Task: estimate the B3LYP-D4/C-PCM with 12 explicit outer waters result for [MoO2(C2H5O2)(OH)(H2O)] dissolved in water (octahedral, singlet, ligand bound by 1 alcohol O and 1 alcohol OH, protonated at coordinated alcohol O; ligand, in any protonation state: ethylene glycol).
Answer: mean bond length from Mo to the ligand's alcohol O 1.925 Å, mean bond length from Mo to the ligand's alcohol OH 2.331 Å, mean bond length from Mo to oxo 1.728 Å, mean bond length from Mo to hydroxide 1.897 Å, mean bond length from Mo to water 2.297 Å and number of hydrogen bonds donated to the outer waters 4

Task: estimate the B3LYP-D4/C-PCM with 12 explicit outer waters result for [MoO2(C4H3O6)(OH)(H2O)]2− in water (octahedral, singlet, ligand bound by 1 alcohol O and 1 carboxyl O, protonated at alcohol O; ligand, in any protonation state: L-tartrate).
Answer: mean bond length from Mo to the ligand's alcohol O 1.938 Å, mean bond length from Mo to the ligand's carboxyl O 2.163 Å, mean bond length from Mo to oxo 1.732 Å, mean bond length from Mo to hydroxide 1.907 Å, mean bond length from Mo to water 2.399 Å and number of hydrogen bonds donated to the outer waters 2

Q: What does B3LYP-D4/C-PCM with 12 explicit outer waters give for [MoO2(C6H7O7)(OH)] dissolved in water (octahedral, singlet, ligand bound by 1 alcohol O and 2 carboxyl O, protonated at carboxyl O ×3; ligand, in any protonation state: citrate)?
A: The mean bond length from Mo to the ligand's alcohol O is 1.939 Å, the mean bond length from Mo to the ligand's carboxyl O is 2.351 Å, the mean bond length from Mo to oxo is 1.712 Å, the mean bond length from Mo to hydroxide is 1.910 Å, the number of hydrogen bonds donated to the outer waters is 4 and the number of hydrogen bonds accepted from the outer waters is 7.